Simulation summary

V3MnRu2 (space group P4/mmm) / DFT-r2SCAN / log moment slope with log volume 3.72 / hydrostatic bulk modulus 169 GPa
CaSnSe2 (space group P4/mmm, No. 123) / DFT-HSE06 / calculated band gap 0.00 eV
Sr3AsN (space group Imma, No. 74) / r2SCAN+rVV10 / electron density of states mass 0.51 m_e / effective density of conduction states at 300 K 9.1e+18 per cm³ / distance to the next conduction band 0.00 eV / hole mass 0.80 m_e / hole density of states mass 0.91 m_e / effective density of valence states at 300 K 2.2e+19 per cm³
Li2UHf2S6 (space group C2/m) / DFT-HSE06 / calculated band gap 0.00 eV
BaGa4 (space group I4/mmm, No. 139) / DFT-r2SCAN / shear modulus 37.1 GPa / Young's modulus 90.5 GPa / Poisson ratio 0.22 / density 6.18 g/cm³ / hydrostatic bulk modulus 53.8 GPa / universal anisotropy index 0.27
Sc4Pd2Zn (space group R-3m, No. 166) / DFT-r2SCAN / volume 19.9 Å³ per atom
C31H34Co3O6P3 (space group P1, No. 1) / r2SCAN+rVV10 shifted to the HSE06 gap / refractive index at 589 nm (at 27° from b) 1.94 / refractive index at 589 nm (at 34° from a) 1.95 / refractive index at 589 nm (at 63° from b) 1.97
RhNb3S6 (space group P-1, No. 2) / DFT-r2SCAN / states at the Fermi level per eV per atom of its element (Rh 4d) 0.38 / states at the Fermi level per eV per atom of its element (Nb 4d) 0.46 / states at the Fermi level per eV per atom of its element (S 3p) 0.095